Simulation summary

intermetallic Y3Sc4Ir4 (Immm, No. 71) | r²SCAN | reflectivity at 450 nm 45 % | reflectivity at 550 nm 45 % | reflectivity at 633 nm 49 % | reflectivity at 650 nm 51 %
GaNb3(PO4)6 (R3, No. 146) | r2SCAN shifted to the HSE06 gap | refractive index perpendicular to the c axis at 589 nm 1.82 | RI at 589 nm (along c) 1.81
Ca3Te2Se (Immm, No. 71) | r2SCAN+rVV10 | distance between the nearest calcium and selenium atoms 2.99 angstrom | distance between the nearest calcium and tellurium atoms 3.12 angstrom
DyCo(CN)6 (dysprosium hexacyanocobaltate) (P63/mmc, No. 194) | r²SCAN (remark: 4f levels left out) | dE_g/dP 20.3 meV/GPa | computed volume deformation potential of the band gap aV -1.15 eV | bulk modulus 56.5 GPa
La2NiIr (Amm2) | r²SCAN | density of states at the Fermi energy 0.59 per eV per atom
strontium copper fluoride (Sr2CuF7) (C2/c, No. 15) | r²SCAN | G 10.9 GPa | Young's modulus (Y) 29.8 GPa | Poisson's ratio 0.36 | crystallographic density Dx 4.08 g/cm³ | bulk modulus 33.6 GPa | Ranganathan–Ostoja-Starzewski anisotropy index 6.5
lanthanum copper silicide (La2Cu3Si3) (Amm2, No. 38) | r²SCAN (remark: metallic, and in good metals electrons carry most of the heat) | B/G 1.65 | vl 5.44 km/s | shear sound velocity 3.15 km/s | average sound velocity 3.50 km/s | Debye temperature TD 393 K | minimum phonon thermal conductivity 0.93 W/(m K)
KBa3TaO6 (R-3c) | r²SCAN | principal EFG component Vzz at the O site -1.00 ×10²¹ V/m² | η of the EFG at O 0.70 | size of the O NMR quadrupolar coupling CQ 0.618 MHz | highest zero-field quadrupole resonance frequency of the O nuclei 0.172 MHz
ZrVS4 (C2/m) | r2SCAN+rVV10 | 4d-projected local density of states at the Fermi level per eV per zirconium atom 0.091 | 3d-projected local density of states at the Fermi level per eV per vanadium atom 0.93 | 3p-projected local density of states at the Fermi level per eV per sulfur atom 0.16
V2O2F3 (Cc, No. 9) | r2SCAN+U | E_above_hull 40 meV per atom | crystallographic density Dx 3.90 g/cm³
CsCdAuTe2 (Cmme) | HSE06 | computed smallest direct gap 2.73 eV | computed Eg^SOC 2.36 eV | computed lowest direct bandgap including spin-orbit interaction 2.55 eV
MnPt4Zn3 (I4/mmm) | r²SCAN | distance between the nearest platinum and zinc atoms 2.65 angstrom | distance between the nearest manganese and platinum atoms 2.69 angstrom
sodium copper selenide (Na2CuSe2) (Cmc21, No. 36) | r²SCAN | mean atomic volume 22.2 A^3/atom
intermetallic BaAg2InGa (Imm2, No. 44) | r²SCAN | 5d-projected local density of states at the Fermi level per eV per barium atom 0.47 | 4d-projected local density of states at the Fermi level per eV per silver atom 0.049 | 5s-projected local density of states at the Fermi level per eV per indium atom 0.046 | 5p-projected local density of states at the Fermi level per eV per indium atom 0.40 | 4s-projected local density of states at the Fermi level per eV per gallium atom 0.042 | 4p-projected local density of states at the Fermi level per eV per gallium atom 0.54
francium lithium manganese oxide (Fr2LiMnO4) (Cmc21, No. 36) | r2SCAN+U | manganese 3d occupation number per atom 4.8 | centroid of the occupied Mn 3d PDOS (E_VBM = 0) -4.24 eV | oxygen 2p occupation number per atom 5.0 | centroid of the occupied O 2p PDOS (E_VBM = 0) -2.78 eV
thallium molybdenum chloride (Tl2MoCl6) (I4/mmm, No. 139) | r2SCAN+U+rVV10 | energy separation to the next valence band of the same spin 0.00 eV